Simulation summary

DFT (PBEsol) gives GeSiTa in P3_212, trigonal a formation energy of -0.4 eV/atom.

r2SCAN meta-GGA predicts that NbO4V in P-42_1m, tetragonal (spins antiparallel between neighbouring (100) planes) has a largest spin moment on one atom of 1.658 μB.

AM05 gives Co2Ni5Pt in P4/mmm, tetragonal a density of states within about 0.2 eV of the Fermi level of 1.455 states/eV per atom, a spin polarisation near the Fermi level of -75.38 % and a largest spin moment on one atom of 1.748 μB.

DFT (PBEsol) predicts that CdRh2O4 in Fd-3m (on the lattice of ZnRh2O4) (remark: doubtful) has a mean electronic relative permittivity of 8.824 and a long-wavelength refractive index (mean over directions) of 2.971.

DFT (PBE) predicts that S5Se3Sn4 in Cm, monoclinic has a formation energy of -0.3 eV/atom.

DFT (PBE) predicts that GeHf4O16SiSn2 in Pmmm, orthorhombic (+0.5% axial strain in the [010] direction) has an electron effective mass of 0.35 m_e.

PET-MAD-S 1.6 (machine-learned potential) gives GeSi2 in P3m1, trigonal (+1% axial strain in the [0001] direction) a volume of 21 Å³/atom.

RPBE predicts that monoclinic Cd3O6Te (-1% isotropic strain within the (001) plane) has a calculated smallest direct gap of 0.768 eV.